Calculated properties

amorphous In-Zn-O with In:Zn = 2:1, nearest metal to an H on metal at an O vacancy holding two H (charge +2) | LAK on r2SCAN geometries (remark: such values missed their lab check, which had only other elements; a learned potential made the glass; some sites include a lasting rearrangement of the glass) | mean magnitude of the ¹¹⁵In quadrupolar coupling constant C_Q over 6 sites where that atom is In: 234 MHz | ¹¹⁵In C_Q magnitude (min. of 6 In sites): 180 MHz | max abs(C_Q) for ¹¹⁵In over 6 sites where that atom is In: 356 MHz | spread (1 s.d.) in the absolute value of the nuclear quadrupole coupling constant C_Q of ¹¹⁵In among 6 sites where the atom is indium: 63 MHz
amorphous In-Ga-O with In:Ga = 2:1, nearest metal to an H on metal at an O vacancy holding one H (charge -1; with two electrons trapped on metals) | HSE06 on r2SCAN geometries (remark: such values missed their lab check, which had only other elements; a learned potential made the glass; most sites may ionize in a larger cell; some sites include a lasting rearrangement of the glass; most sites are probably less stable than at charge +1) | mean magnitude of the ¹¹⁵In quadrupolar coupling constant C_Q over 8 sites where that atom is In: 245 MHz | ¹¹⁵In C_Q magnitude (min. of 8 In sites): 82 MHz | max abs(C_Q) for ¹¹⁵In over 8 sites where that atom is In: 459 MHz | spread (1 s.d.) in the absolute value of the nuclear quadrupole coupling constant C_Q of ¹¹⁵In among 8 sites where the atom is indium: 106 MHz